First-principles data

AMSET without the carriers' screening of phonons (r2SCAN's bands fitted to HSE06's, with spin-orbit coupling) gives GaAuTe2 in Ibam, No. 72 (temperature: 600, bands: hse06, carriers: electrons, doping: 19) an n-type Seebeck coefficient S (10¹⁹ cm⁻³, 600 K, AMSET) of -207 μV K⁻¹, a (S²σ)_max (n-type, T = 600 K, AMSET) of 13.4 μW/(cm K²), a (S²σ)_max along the best-performing axis (n-type, T = 600 K, AMSET) of 15.6 μW/(cm K²), a best-to-worst-axis S²σ ratio at 600 K from AMSET, at the electron concentration that maximizes the best-axis S²σ of 1.7 and a peak n-type ZT at 600 K with an assumed lattice thermal conductivity of 0.56.